Simulation summary

When FePt2Cu (Pmmm, #47) (-2% uniaxial deformation along [010]) is calculated with EAM (force field), the E(ε) − E(0) is 1.400 meV/atom and the uniaxial stress (tension positive) is -1.637 GPa.
We ran MACE-MPA-0 (machine-learned potential) on TaNb2WC2 (P3m1, #156) (biaxially strained by -2% in the (0001) plane) and found that its E(ε) − E(0) is 17.70 meV/atom and its mean in-plane stress σ∥ (positive = tensile) is -10.86 GPa.
When 3R-WS2 (R3m, #160) (biaxially strained by -2% in the (10-10) plane) is calculated with GFN1-xTB (tight binding), the E(ε) − E(0) is 6.857 meV/atom and the mean in-plane stress σ∥ (positive = tensile) is -3.436 GPa.
When HfSnSi2O8 (P2, #3) (biaxially strained by -1% in the (010) plane) is calculated with PET-OMAD-S (machine-learned potential), the E(ε) − E(0) is 1.748 meV/atom and the mean in-plane stress σ∥ (positive = tensile) is -2.559 GPa.